Calculated properties

[r²SCAN+rVV10] amorphous Hf–Sc–O (23.6 at.% Hf, 11.6 at.% Sc and 64.7 at.% O) (remark: a learned potential made the glass; this method failed its lab check; its conductivities tend to be low): Allen–Feldman κ at 600 K = 1.03 W/m-K
[r²SCAN+rVV10] amorphous Si–Mg–O–N (28.3 at.% Si, 12.1 at.% Mg, 41.1 at.% O and 18.5 at.% N) (remark: a learned potential made the glass; this method failed its lab check; its conductivities tend to be low): Allen–Feldman κ at 600 K = 1.35 W/m-K
[r²SCAN+rVV10] amorphous Al–Sc–O (30 at.% Al, 10 at.% Sc and 60 at.% O) (remark: a learned potential made the glass; this method failed its lab check; its conductivities tend to be low): Allen–Feldman κ at 100 K = 0.567 W/m-K, Allen–Feldman κ at 150 K = 0.890 W/m-K, Allen–Feldman κ at 200 K = 1.13 W/m-K, Allen–Feldman κ at 250 K = 1.31 W/m-K, Allen–Feldman κ at 400 K = 1.61 W/m-K, Allen–Feldman κ at 500 K = 1.70 W/m-K
[r²SCAN+rVV10] amorphous Ga–Sn–Zn–O (14 at.% Ga, 13.2 at.% Sn, 12.8 at.% Zn and 60.1 at.% O) (remark: a learned potential made the glass; this method failed its lab check; its conductivities tend to be low): Allen–Feldman κ at 600 K = 0.919 W/m-K
[r²SCAN+rVV10] amorphous SiN:H (52 at.% Si, 34 at.% N and 14 at.% H, mass density 2.393 g cm⁻³) (remark: a learned potential made the glass; this method failed its lab check; its conductivities tend to be low): Allen–Feldman κ at 600 K = 0.972 W/m-K
[r²SCAN+rVV10] amorphous Si–Na–O (27.5 at.% Si, 11.8 at.% Na and 60.8 at.% O) (remark: a learned potential made the glass; this method failed its lab check; its conductivities tend to be low): Allen–Feldman κ at 600 K = 0.980 W/m-K
[r²SCAN+rVV10] amorphous AsTeSe (atomic ratio As:Te:Se = 23:16:61) (remark: a learned potential made the glass; this method failed its lab check; its conductivities tend to be low): Allen–Feldman κ at 100 K = 0.133 W/m-K, Allen–Feldman κ at 150 K = 0.139 W/m-K, Allen–Feldman κ at 200 K = 0.141 W/m-K, Allen–Feldman κ at 250 K = 0.143 W/m-K, Allen–Feldman κ at 400 K = 0.144 W/m-K, Allen–Feldman κ at 500 K = 0.145 W/m-K
[r²SCAN+rVV10] amorphous Bi–Al–Te–O (12.8 at.% Bi, 7 at.% Al, 16.8 at.% Te and 63.4 at.% O) (remark: a learned potential made the glass; this method failed its lab check; its conductivities tend to be low): Allen–Feldman κ at 600 K = 0.539 W/m-K
[r²SCAN+rVV10] amorphous Si65Ge15B11La9 oxide (remark: a learned potential made the glass; this method failed its lab check; its conductivities tend to be low): Allen–Feldman κ at 600 K = 0.792 W/m-K
[r²SCAN+rVV10] amorphous Hf–Al–Zr–O–N (19.5 at.% Hf, 11.5 at.% Al, 8.8 at.% Zr, 33.1 at.% O and 27.1 at.% N) (remark: a learned potential made the glass; this method failed its lab check; its conductivities tend to be low): Allen–Feldman κ at 100 K = 0.372 W/m-K, Allen–Feldman κ at 150 K = 0.527 W/m-K, Allen–Feldman κ at 200 K = 0.649 W/m-K, Allen–Feldman κ at 250 K = 0.741 W/m-K, Allen–Feldman κ at 400 K = 0.898 W/m-K, Allen–Feldman κ at 500 K = 0.949 W/m-K
[r²SCAN+rVV10] amorphous Ga–Zn–Mg–O (27.2 at.% Ga, 13.8 at.% Zn, 2.2 at.% Mg and 56.8 at.% O) (remark: a learned potential made the glass; this method failed its lab check; its conductivities tend to be low): Allen–Feldman κ at 600 K = 0.924 W/m-K
[r²SCAN+rVV10] amorphous GeSbTeSe (atomic ratio Ge:Sb:Te:Se = 28:16:29:27) (remark: a learned potential made the glass; this method failed its lab check; its conductivities tend to be low): Allen–Feldman κ at 100 K = 0.138 W/m-K, Allen–Feldman κ at 150 K = 0.145 W/m-K, Allen–Feldman κ at 200 K = 0.148 W/m-K, Allen–Feldman κ at 250 K = 0.149 W/m-K, Allen–Feldman κ at 400 K = 0.150 W/m-K, Allen–Feldman κ at 500 K = 0.151 W/m-K